Calculated properties

ZrCaGeO5 in #15
functional: HSE06+D3
total magnetic moment per atom: 0.00 μ_B/atom

Li6Os8Ir7 in P-3m1
functional: r2SCAN
total magnetic moment per atom: 0.00 μ_B/atom

InI3 in #12
functional: r2SCAN
total magnetic moment per atom: 0.00 μ_B/atom

Nb3BN in #148
functional: r2SCAN
total magnetic moment per atom: 0.00 μ_B/atom

Sc2BC2 in I4/mmm
functional: r2SCAN
total magnetic moment per atom: 0.00 μ_B/atom

Co2Sn3Se3 in R-3
functional: r2SCAN
total magnetic moment per atom: 0.00 μ_B/atom

Al3Ta3C in #227
functional: r2SCAN
total magnetic moment per atom: 0.00 μ_B/atom

SnGa4Sb2Te in #121
functional: r²SCAN+rVV10
total magnetic moment per atom: 0.00 μ_B/atom

BeSiO3 in #39
functional: r2SCAN
total magnetic moment per atom: 0.00 μ_B/atom

CO2 in #205
functional: rev-vdW-DF2
total magnetic moment per atom: 0.00 μ_B/atom

ZnAu3Ag4 in #123
functional: r2SCAN
total magnetic moment per atom: 0.00 μ_B/atom

MnCoBiO5 in #55
functional: r²SCAN+U
total magnetic moment per atom: 0.00 μ_B/atom

Sc7YO4 in #160
functional: PBEsol
total magnetic moment per atom: 0.00 μ_B/atom

Mg3PbO in Pm-3m
functional: r²SCAN+rVV10
total magnetic moment per atom: 0.00 μ_B/atom

In3S4 in Cmmm
functional: r2SCAN
total magnetic moment per atom: 0.00 μ_B/atom

Mo3VO11F in #7
functional: r2SCAN
total magnetic moment per atom: 0.00 μ_B/atom